{"compound": "Nb5VC6", "space_group": "P-3m1", "method": "r²SCAN-L", "calculated band gap [eV]": 0.00}
{"compound": "Cu2CdSiO4", "space_group": "C2/m", "system": "lattice fixed to that of Cu2ZnSiO4", "method": "r²SCAN", "calculated band gap [eV]": 1.38}
{"compound": "CdIn2GeSbAs3", "space_group": "Cm", "system": "under uniaxial strain of +1.5% in the [010] direction, other dimensions fixed", "method": "PBEsol+D3(BJ)", "remark": "doubtful: the gap is so narrow that the bands may be crossed or inverted", "calculated band gap [eV]": 0.05}
{"compound": "KRbSr2Bi2", "space_group": "P4mm", "method": "DD-RSH-CAM", "calculated band gap [eV]": 1.44}
{"compound": "zirconium dialuminide", "space_group": "P6/mmm", "method": "rSCAN", "calculated band gap [eV]": 0.00, "expt.": "ZrAl2 (P63/mmc): band gap = 0 eV (a metal, no gap)"}
{"compound": "Hg5SSeTe3", "space_group": "R3m", "system": "under uniaxial strain of +2% in the [0001] direction", "method": "r²SCAN+SOC", "remark": "doubtful: so small a gap may close between the k-points", "calculated band gap [eV]": 0.03}
{"compound": "bromine(I) chloride", "space_group": "Cm", "method": "HSE06+D3(BJ)", "calculated band gap [eV]": 3.75}
{"compound": "CsCuCdS2", "space_group": "Cmme", "system": "lattice fixed to that of CsCuCdSe2", "method": "PBE0", "calculated band gap [eV]": 3.55}
{"compound": "BaLaIr2Ge6", "space_group": "Amm2", "system": "on the lattice of BaSrIr2Ge6", "method": "PBEsol", "calculated band gap [eV]": 0.00}
{"compound": "ScRuNiAl", "space_group": "F-43m", "method": "HSE06", "calculated band gap [eV]": 0.00}
{"compound": "Ag2SeS", "space_group": "Cm", "method": "LDA", "remark": "doubtful: it relaxed to a cell whose proportions differ from the given one's by over 8%", "calculated band gap [eV]": 0.00}
{"compound": "SnSi11", "space_group": "Pmm2", "system": "lattice fixed to that of GeSi11", "method": "r²SCANh", "calculated band gap [eV]": 0.70}
{"compound": "ScHfS", "space_group": "P4/nmm", "method": "SOGGA11", "calculated band gap [eV]": 0.00}
{"compound": "La3AuGa2", "space_group": "P4/mmm", "system": "(001) in-plane biaxial strain of -2.25%, no out-of-plane cell relaxation", "method": "HSE06", "calculated band gap [eV]": 0.00}
{"compound": "Al3P2As", "space_group": "Pmm2", "method": "r²SCAN50", "calculated band gap [eV]": 4.08}
{"compound": "GeSi5N8", "space_group": "F-43m", "method": "HSE06", "calculated band gap [eV]": 4.89}